First-principles data

DD-RSH-CAM predicts that carbon on the aluminum site (CAl) in cubic ordered In<sub>0.25</sub>Al<sub>0.75</sub>P (P-43m, cubic) (ordered alloy) has a closest carbon–phosphorus distance, charge state +1 of 1.98 Å, a displacement of C from the lattice site in charge state +1 of 0.02 Å, a closest carbon–phosphorus distance, charge state 0 of 1.87 Å, a displacement of C from the lattice site in charge state 0 of 0.56 Å, a closest carbon–phosphorus distance, charge state -1 of 1.83 Å and a displacement of C from the lattice site in charge state -1 of 0.87 Å.